DFT results

## monoclinic HfO2, Ti substitutional on Hf next to an Al substitutional on Hf (TiHf–AlHf), charge -1
r2SCAN results
Bader partial charge q on one hafnium atom lying 4.5 Å from the defect center: 2.64 e
Bader partial charge q on one hafnium atom lying 5.2 Å from the defect center: 2.64 e